Calculated properties

Task: estimate the HSE06 on r²SCAN geometries result for the 90° Shockley partial dislocation in carbon (Fd-3m) (Burgers vector 1/6⟨112⟩, line along ⟨110⟩, glide plane (111), core structure: glide set, with the single-period reconstruction, dipole array with cores 12 Å apart) (remark: the same calculation in r2SCAN missed its lab check).
Answer: ΔE_core per unit dislocation length, referenced to the core configuration most stable in r2SCAN 0.228 eV/Å

Q: What does dielectric-dependent r²SCAN hybrid on r²SCAN geometries give for the c-type screw dislocation threading along [0001] in aluminum nitride (P6_3mc) (Burgers vector [0001], line along [0001], core structure: double 6 ring, with bonds between like atoms, dipole array with cores 19 Å apart) (remark: the same calculation in r2SCAN missed its lab check)?
A: The ΔE_core per unit dislocation length, referenced to the core configuration most stable in r2SCAN is 0.287 eV/Å.

Task: estimate the HSE06 on r²SCAN geometries result for the Frank partial bounding an intrinsic stacking fault in germanium (Fd-3m) (Burgers vector 1/3⟨111⟩, line along ⟨110⟩, fault plane (111), core structure: 5/7 ring, with every atom fourfold, dipole array with cores 17 Å apart) (remark: the same calculation in r2SCAN missed its lab check; the cell has little or no gap, so it may not be converged; the structures' cores lie at unlike spacings).
Answer: ΔE_core per unit dislocation length, referenced to the core configuration most stable in r2SCAN 0.055 eV/Å

Q: What does dielectric-dependent r²SCAN hybrid on r²SCAN geometries give for the perfect dislocation of pure screw character in silicon carbide (F-43m) (Burgers vector 1/2⟨110⟩, line along ⟨110⟩, core structure: shuffle set, in the middle of a six-membered ring, dipole array with cores 15 Å apart) (remark: the same calculation in r2SCAN missed its lab check; the lowest core is split in two, so its energy depends on the cell)?
A: The ΔE_core per unit dislocation length, referenced to the core configuration most stable in r2SCAN is 0.241 eV/Å.